Simulation summary

Formula	Space group	Case	Functional	Remark	Result
CuAu-type IrNb	-	substitutional Cd impurity at the Nb site (Cd_Nb), 1/16 substitution	DFT-HSE06	-	density of states within about 0.4 eV of the Fermi energy 0.619 states/eV per atom
Au2BaMg5	Immm	substitutional In impurity at the Mg site (In_Mg) (2-fold site), 1/20 substitution	optPBE-vdW	-	density of states within about 0.4 eV of the Fermi energy 0.553 states/eV per atom
Ag3Al5	P4mm	-	DFT-r2SCAN	-	density of states within about 0.4 eV of the Fermi energy 0.289 states/eV per atom
Cu2GaNi5	I4/mmm	neutral Ni-site vacancy (V_Ni) (next to 4 Ga and 8 Ni), supercell size: 32 atoms	r2SCAN+rVV10	-	density of states within about 0.4 eV of the Fermi energy 0.826 states/eV per atom; spin polarisation in the vicinity of the Fermi level -38.54 %; total magnetic moment per cell 5.418 μB; largest local spin magnetic moment μ_spin 0.552 μB
HfMoGe	Pnma	-	rMS-RPBEl	-	density of states within about 0.4 eV of the Fermi energy 0.440 states/eV per atom
Ti5In2N3	R-3m	Ga substituting for In, 1 in 8	r2SCAN+D3(BJ)	-	density of states within about 0.4 eV of the Fermi energy 0.488 states/eV per atom
Al4AuSc5	P4/mmm	neutral Sc-site vacancy (V_Sc) (site 2 of 3), supercell size: 40 atoms	DFT-r2SCAN	-	density of states within about 0.4 eV of the Fermi energy 0.581 states/eV per atom
FeNi3Pt4	I4/mmm	neutral Fe-site vacancy (V_Fe), supercell size: 32 atoms	DFT-PBEsol	-	density of states within about 0.4 eV of the Fermi energy 1.250 states/eV per atom; spin polarisation in the vicinity of the Fermi level -25.37 %; total magnetic moment per cell 22.94 μB; largest local spin magnetic moment μ_spin 3.106 μB
Au9Mg2Mn	P4/mmm	neutral Au-site vacancy (V_Au) (site 4 of 4), supercell size: 24 atoms	DFT-PBEsol	-	density of states within about 0.4 eV of the Fermi energy 0.361 states/eV per atom; spin polarisation in the vicinity of the Fermi level -18.80 %; total magnetic moment per cell 9.014 μB; largest local spin magnetic moment μ_spin 4.229 μB
TaFe4In	F-43m	neutral Ta-on-Fe antisite, 24-atom cell	DFT-r2SCAN	-	density of states within about 0.4 eV of the Fermi energy 0.610 states/eV per atom; spin polarisation in the vicinity of the Fermi level -10.19 %; total magnetic moment per cell 29.17 μB; largest local spin magnetic moment μ_spin 2.474 μB
AlGa4Pd	I4/mcm	substitutional Ni impurity at the Pd site (Ni_Pd), 1/4 substitution	HSE12	doubtful	density of states within about 0.4 eV of the Fermi energy 0.185 states/eV per atom
GaHfMgRh	F-43m	-	vdW-DF2	-	density of states within about 0.4 eV of the Fermi energy 0.466 states/eV per atom
N5NbTi2Zr2	R3m	neutral Nb on the Zr site (Nb_Zr) (site 1 of 2), supercell size: 40 atoms	DFT-HSE06	doubtful: the cells may differ in a second way, such as a distortion that only some of them made, so their differences needn't come from the stated change	density of states within about 0.4 eV of the Fermi energy 0.306 states/eV per atom
Zr2RuZn	P4/mmm	Os substituting for Ru, 1 in 8	DFT-PBEsol	-	density of states within about 0.4 eV of the Fermi energy 0.571 states/eV per atom
CaCo6Sb4	P-6m2	Ge substituting for Sb (9-fold site), 1 in 12	DFT-r2SCAN	-	density of states within about 0.4 eV of the Fermi energy 0.601 states/eV per atom; spin polarisation in the vicinity of the Fermi level -18.16 %
HfW3Mo4N8	Pm	-	DFT-HSE06	-	density of states within about 0.4 eV of the Fermi energy 0.273 states/eV per atom
Pt7Cu	Fm-3m	Sc substituting for Pt (next to 12 Pt), 1 in 28	DFT-r2SCAN	-	density of states within about 0.4 eV of the Fermi energy 1.013 states/eV per atom
ZrCuGaGe	P4/nmm	neutral H interstitial, 32-atom cell	DFT-r2SCAN	-	density of states within about 0.4 eV of the Fermi energy 0.425 states/eV per atom
CN2Ta3	P-6m2	-	r2SCAN+SOC	-	density of states within about 0.4 eV of the Fermi energy 0.364 states/eV per atom
Au7Ca3Pd2	C2/m	substitutional Zr impurity at the Ca site (Zr_Ca) (20-fold site), 1/9 substitution	DFT-r2SCAN	-	density of states within about 0.4 eV of the Fermi energy 0.443 states/eV per atom
Nb3Ti	Fm-3m	neutral Nb-site vacancy (V_Nb) (next to 8 Nb), supercell size: 32 atoms	v2-sregTM	-	density of states within about 0.4 eV of the Fermi energy 1.371 states/eV per atom
C3Hf2OZr2	R-3m	neutral C-site vacancy (V_C) (next to 6 Hf), supercell size: 32 atoms	DFT-r2SCAN	-	density of states within about 0.4 eV of the Fermi energy 0.261 states/eV per atom
In2LiSr3	P2/m	-	DFT-HSE06	-	density of states within about 0.4 eV of the Fermi energy 0.623 states/eV per atom
As2AuF11O	P1	short dopant–dopant distance	DFT-r2SCAN	-	density of states within about 0.4 eV of the Fermi energy 0.026 states/eV per atom
B11 AgTi	-	-	DFT-HSE06	-	density of states within about 0.4 eV of the Fermi energy 0.317 states/eV per atom
Al2CGa	P63/mmc	substitutional Cd impurity at the Al site (Cd_Al), 1/36 substitution	DFT-r2SCAN	-	density of states within about 0.4 eV of the Fermi energy 0.235 states/eV per atom
Au2Nb	P6/mmm	substitutional Re impurity at the Au site (Re_Au), 16.7% Re doping	DFT-PBEsol	-	density of states within about 0.4 eV of the Fermi energy 0.803 states/eV per atom
AgZn4	I4/mmm	-	DFT-HSE06	doubtful	density of states within about 0.4 eV of the Fermi energy 0.218 states/eV per atom
Ga2MoNb2	P4/mbm	-	r2SCAN+D3(BJ)-ATM	-	density of states within about 0.4 eV of the Fermi energy 0.399 states/eV per atom
Ru4Si3V	P4/mmm	neutral Si-site vacancy (v_Si) (site 1 of 3), supercell size: 32 atoms	DFT-PBEsol	-	density of states within about 0.4 eV of the Fermi energy 0.380 states/eV per atom; total magnetic moment per cell 0.003 μB; largest local spin magnetic moment μ_spin 0.001 μB
CoIr2Sc3	P-3m1	substitutional Zr impurity at the Sc site (Zr_Sc) (next to 1 Co and 7 Ir), 16.7% Zr doping	WC	-	density of states within about 0.4 eV of the Fermi energy 0.436 states/eV per atom; total magnetic moment per cell 1.351 μB; largest local spin magnetic moment μ_spin 0.868 μB
In3Pd2Sr2	C2/m	-	HISS	-	density of states within about 0.4 eV of the Fermi energy 0.413 states/eV per atom